Computed values

| formula | symmetry | theory | mean atomic volume [Å³ per atom] |
|---|---|---|---|
| tetragonal Pt4BP | P4/mmm, #123 | mBEEF | 13.7 |
| monoclinic hafnium tin platinum sulfide (HfSn2PtS8) | C2/m, #12 | PBEsol | 22.2 |